DFT results

a-Si:H with C_H = 10 at.% (simulation cell: H12Si108), reaction Si-Si + HBr → Si-Br + H-Si of one molecule with one Si-Si bond, local geometry of one bond chosen for a low-lying saddle point: length 2.33 Å, target Si attached to 4 Si, departing Si attached to 4 Si at 89°, 111° and 134° relative to the bond | rev-vdW-DF2 on r2SCAN+rVV10 geometries (remark: barely checked against measurements; a learned potential made the glass; other bonds change too; some cells of the glass have a lower form; probably about 0.2 eV too low, to judge by coupled cluster on molecules; the attacked bond doesn't fully break) | barrier height ΔE‡ relative to the infinitely separated molecule and glass -0.25 eV
amorphous SiC:H dielectric whose H atomic fraction is 42% (represented by Si40C44H60), reaction Si-Si + H2S → Si-SH + H-Si of one molecule with one Si-Si bond, minimum from a search over such bonds | r2SCAN on r2SCAN+rVV10 geometries (remark: barely checked against measurements; the glass is a bond-switching model; probably about 0.2 eV too low, to judge by coupled cluster on molecules) | barrier height ΔE‡ relative to the infinitely separated molecule and glass 1.25 eV
hydroxylated alpha-Al2O3 (0001) surface with 15.3 bridging OH groups per square nanometre, reaction O-AlMe(OiPr)* + O3 → O-AlMe(OCMe2-OOOH)* (oxidant's insertion; following O-H* + AlMe2(OiPr) → O-AlMe(OiPr)* + CH4; the grafted Al is bonded to one O and one OH of the surface), periodic surface cell, 1.37 nm² | ωB97M-V//r2SCAN+rVV10 (remark: not checked against measurements; a barrierless path may exist; a higher saddle may lie on the way; a lower path may exist; a spin crossing wasn't calculated; one determinant describes ozone poorly) | TS energy vs. separated reactants 0.12 eV | reverse reaction barrier 2.91 eV
amorphous phosphosilicate with a 1:8 phosphorus-to-silicon atom ratio (represented by Si32P4O74), reaction P=O + HCl → P(Cl)-OH of one molecule with one P=O bond, averaged over 3 representative bonds | rev-vdW-DF2 on r2SCAN+rVV10 geometries (remark: barely checked against measurements; the glass is a bond-switching model; probably about 0.2 eV too low, to judge by coupled cluster on molecules; many such bonds gave no path) | barrier height ΔE‡ relative to the infinitely separated molecule and glass 1.21 eV | reaction barrier measured from the molecule's most stable state beside the bond 1.36 eV
WO3 (amorphous), reaction W-O + HF → W-F + H-O of one molecule with one W-O bond, at one 1.71 Å bond picked for a low transition state, with the attacked W bonded to 5 O, and the leaving O to 1 W | rev-vdW-DF2 on r2SCAN+rVV10 geometries (remark: barely checked against measurements; a learned potential made the glass; its cells are open ones, with large voids; probably about 0.2 eV too low, to judge by coupled cluster on molecules; the search is unsure in glasses with a metal; the attacked bond doesn't fully break; a higher saddle may lie on the way) | barrier height ΔE‡ relative to the infinitely separated molecule and glass -0.36 eV | reaction barrier measured from the molecule's most stable state beside the bond 0.05 eV
Al3O3N (amorphous), reaction Al-O + NH3 → Al-NH2 + H-O of one molecule with one Al-O bond, O bound to 3 Al is displaced from Al with 5 O and 1 N ligands, at a single representative 1.86 Å bond forming Al–O–Al angles of 129° and 140° | r2SCAN+rVV10 (remark: barely checked against measurements; a learned potential made the glass; other bonds change too; probably about 0.2 eV too low, to judge by coupled cluster on molecules; the search is unsure in glasses with a metal; includes a lasting rearrangement of the glass) | barrier height ΔE‡ relative to the infinitely separated molecule and glass 3.44 eV
α-cristobalite SiO2(101) slab terminated by 4.9 single Si–OH groups per nm² of surface, etch step (*O)SiF3 + HF(g) + NH3(g) → *OH + NH3(g) + SiF4(g) (HF breaking the last Si-O back bond, with NH3 as the proton's relay), supercell cross-section 1.63 nm² | HSE06-D3(BJ)//r2SCAN+rVV10 (remark: r2SCAN+rVV10 missed its lab check on barriers; a barrierless path may exist; a higher saddle may lie on the way; a lower path may exist; the saddle covers only a later part of the step) | ETS (relative to separated reactants) -1.00 eV
amorphous Ta3N5, reaction Ta-N + H2 → Ta-H + H-N of one molecule with one Ta-N bond, at one 2.01 Å bond picked as typical, with the attacked Ta bonded to 6 N, and the leaving N to 4 Ta at angles of 87°, 94° and 152° to the bond | PBE0-D3(BJ) on r2SCAN+rVV10 geometries (remark: barely checked against measurements; a learned potential made the glass; probably about 0.2 eV too low, to judge by coupled cluster on molecules; the search is unsure in glasses with a metal; the attacked bond doesn't fully break) | barrier height ΔE‡ relative to the infinitely separated molecule and glass 1.80 eV | reaction barrier measured from the molecule's most stable state beside the bond 1.58 eV